DFT results

With HSE06 (relaxed in HSE06), we obtain for hydrogen interstitial defect in a-In-W-O, In/W = 14/1 (mean over sites) (remark: a learned potential made the glass; not checked against measurements) a minimum one-hop energy barrier, proton to another O atom, q = +1 of 0.59 eV.
With hybrid DFT (HSE06), we obtain for Ge on In's site next to N on O's site in bixbyite In2O3 (space group Ia-3) (in its lowest form at each charge) (remark: the supercell may bias an open shell's anisotropy; not checked against measurements) a lowest eigenvalue of the elastic dipole tensor in charge state +3, with the Fermi level at the VBM (positive for lattice expansion) of -1.8 eV, a middle principal elastic dipole moment at charge +3, Fermi level at VBM (sign convention: positive expands the crystal) of 4.1 eV and a highest principal component of the elastic dipole tensor, P_max (charge state +3, Fermi level at the valence band maximum, positive for expansion of the host) of 11.8 eV.
With ωB97X-D3(BJ), we obtain for gaseous Co(NH2)(iPr-amd)⁺ (quintet, cation of: amido(N,N'-diisopropylacetamidinato)cobalt) (remark: a ground state's spin is unsure) a zero-point energy E_ZP of 7.349 eV.
With BEEF-vdW on rev-vdW-DF2 geometries, we obtain for an ordered monolayer of the amine C6H7N (R-NH2 → RNH2*, R = phenyl) on bare NiAl(110) (remark: not checked against measurements; a small difference, which magnifies errors) a differential reaction energy per molecule from 3.46 to 4.33 molecules/nm² (negative = favorable) of -0.1 eV.
Calculations on interstitial B at the Σ9 (221)[1-10] symmetric tilt grain boundary in fluorite CoSi2 (one solute atom per 1.27 nm²) with DFT (PBEsol) (remark: not checked against measurements; it's nearly two separate defects in one place) yield a segregation energy from its most stable form, which pushes one Co off its site into an interstice, in bulk CoSi2 (negative if bound) (most stable site) of -0.01 eV.
With DFT (r2SCAN), we obtain for Ga diffusion in bulk Cu (remark: this method missed its lab check) an activation energy of diffusion, E_a, with any defect formation energy included of 1.87 eV.
With B3LYP-D4/C-PCM, we obtain for the second intermediate in the aqueous oxidation of the Si-Si bond of Si(OH)3-SiH2CH3 (a cluster model of carbon-doped silicon) by peracetic acid (3 further explicit waters, etchant at 1 mol/L, multistep oxidation; at this point: adduct) an internuclear distance of the scissile Si–Si bond to the leaving group of 2.362 Å.
Calculations on one Fe atom on free-standing monolayer 1H-WSe2 with O in place of one Se of the upper face with rev-vdW-DF2 on r²SCAN+rVV10 geometries (remark: not checked against measurements; assumes that the spin changes freely) yield a through-sheet diffusion barrier from above, starting at the landing site of 0.98 eV and an energy barrier for penetration through the sheet from below, measured from the landing site of 1.08 eV.
Calculations on an F atom (in F4W; bonded to W; one of 2 alike) of the adsorbed product of the step O-H* + O-WF5* → (O)2WF4* + HF (earlier: WF6 binds at O-H and loses F as HF) on α-cristobalite SiO2(101) with 4.9 single silanols per nm² (coverage 0.61 per nm²) with r²SCAN+rVV10 (remark: the product may have lower forms) yield a F-W bond distance of 1.86 Å and a height along the surface normal, measured from the adsorbate-free slab's topmost heavy atom of 2.1 Å.
With DFT (PBEsol), we obtain for the band of the symmetric Si-B stretch of BH2 bonded to two Si (one mode per cell) at the reacting site after the step B2H6(g) → BH3* + BH3(g) (at the two atoms of one dimer (bare Si and bare Si)) on otherwise H-covered Si(001)-2×1 (2.4 nm² cell) (remark: the product may have lower forms) a mean length of the bonds involved in the stretch of 2.060 Å.
Calculations on the reaction Ir(C2H4)2(acac)* → Ir(C2H4)(acac)* + C2H4* on Ir(211) precovered with 7.7 NH per nm² (1.82 nm² cell, acac: acetylacetonate) with r²SCAN+rVV10//rev-vdW-DF2 (remark: the same calculation in rev-vdW-DF2 missed its lab check on clean surfaces' barriers; the barrier may be far too high, as the path may not begin at the reactant's lowest pose; any barrier to entering the layer is left out) yield a transition-state energy referenced to the vapor-phase reactant of -0.99 eV.
Calculations on MoO2Cl2 on an AlN(10-10) slab terminated by one NH2 per top Al atom and one H per top N atom (coverage 1.08 per nm², intact) with ωB97M-V//r²SCAN+rVV10 (remark: not checked against measurements) yield an E_ads (negative for stable adsorption) of -1.68 eV.